PET-OMat-S (machine-learned potential) predicts that a neutral Mo-on-Te antisite (site 4 of 4) in WMo3Te8 (P-6m2) (36-atom cell, from the pure elements) (remark: doubtful: it includes the strain energy of another functional's geometry) has a formation energy of 3.95 eV.
r2SCAN+rVV10 gives tetragonal Sc4InN5 (001) (I4/m, no. 87) (4.5 Å film) (remark: doubtful: it includes the strain energy of another functional's geometry) a surface energy of 1.40 J/m2.
MACE-MPA-0 (machine-learned potential) predicts that Al2NP (R3m) has a volume of 15.2 Å³/atom.
PBE gives a neutral O vacancy (site 1 of 2) in MgZnO2 (Cmmm) (32-atom cell) a mean outward shift of the defect site's first shell of neighbours of -0.099 Å and a largest shift of a host atom of 0.199 Å.
HSE06@PBE predicts that the (001) surface of monoclinic HfO2 (P21/c) (13.2 Å film) has an electron affinity of 2.77 eV. Experimentally, HfO2 (phase not stated) has an electron affinity of 2.5 eV.
PBE gives orthorhombic BeCd2SSe2 (Imm2, no. 44) a shear modulus (Hill average) of 23.03 GPa, a Young's modulus (Hill average) of 60.69 GPa, a Poisson's ratio (Hill average) of 0.318, a longitudinal speed of sound in a polycrystal of 4.169 km/s and a transverse speed of sound in a polycrystal of 2.154 km/s.
PBE gives Ag substituting for Na in NaLiPt4 (F-43m) (1 in 4) a density of states within about 0.4 eV of the Fermi level of 0.425 states/eV per atom.
LDA gives a (110) surface slab of NiZn (about 12 Å thick, with Li for the outermost Zn) (remark: doubtful) a density of states within about 0.2 eV of the Fermi level of 0.501 states/eV per atom.
MACE-MPA-0 (machine-learned potential) gives Sc3Al2GaN6 (C2/m) a formation energy of -1.26 eV/atom.
PBE predicts that tetragonal Lu2Si4TaNbO16 (P-4m2, no. 115) (remark: doubtful: it includes the strain energy of another functional's geometry) has a formation energy of -2.93 eV/atom.
PET-OMat-S (machine-learned potential) gives a neutral zinc monovacancy in orthorhombic LaTh3Zn2 (Fmm2, no. 42) (24-atom cell, from the pure elements) a formation energy of 1.26 eV.
PBEsol predicts that an atomically thin sheet of monoclinic W3MoSTe7 (Pm, no. 6) (2 layers) (remark: doubtful) has a work function of 3.60 eV.
HSE06@PBE gives zincblende AlN (110) (10.8 Å film) an electron affinity of 2.59 eV. Experimentally, AlN (phase not stated) has an electron affinity of 1.9 eV (clean surface, approximate).
r2SCAN gives a neutral Ta vacancy (8-fold site) in hexagonal Ta5Si3 (P63/mcm) (32-atom cell, Ta-rich) a formation energy of 1.92 eV.
r2SCAN gives the (11-20) surface of alpha-Zr (P63/mmc) (8.0 Å film) a surface energy of 1.75 J/m2. When Zr (α (hcp), P63/mmc) is measured, the mean surface energy is 1.9 J/m².
MACE-MPA-0 (machine-learned potential) gives B2 TiRu (110) (Pm-3m, no. 221) (10.9 Å film) a surface energy of 2.39 J/m2.
PBEsol gives Ge2SiN4 (Cc) a calculated widest gap near the Fermi level of 2.485 eV and a calculated gap between filled and empty levels of 2.485 eV.
HSE06@PBE predicts that the (001) surface of α-PbF2 (Pnma) (3.8 Å film) has a calculated smallest direct gap of 5.909 eV. Experiment gives bulk PbF2 (cubic, Fm-3m) a band gap of 5.0 eV.
PW91 predicts that a (0001) surface slab of Ba3GaN3 (about 8 Å thick (on the ordered crystal's own axes), with Sc for the outermost Ga) has an electron affinity of 1.99 eV.
LDA predicts that the (0001) surface of hcp Mg (P63/mmc) (12.8 Å film) (remark: doubtful: it includes the strain energy of another functional's geometry) has a surface energy of 0.63 J/m2. Measurements on Mg (P63/mmc) find a mean surface energy of 0.79 J/m².
PBEsol+D3 gives a neutral beryllium monovacancy (site 5 of 5) in monoclinic Be5ZnO6 (Cm, no. 8) (36-atom cell, from the pure elements) (remark: doubtful: it includes the strain energy of another functional's geometry) a formation energy of 8.91 eV.
HSE06@PBE predicts that In2Al3P4As (Imm2) has a calculated band gap of 2.15 eV.
AM05 predicts that a neutral K vacancy in K2PtH6 (Fm-3m) (36-atom cell, from the pure elements) has a formation energy of 4.72 eV.
PBEsol+D3 gives orthorhombic InGa3Sb4 (Amm2, no. 38) a formation energy of -0.10 eV/atom.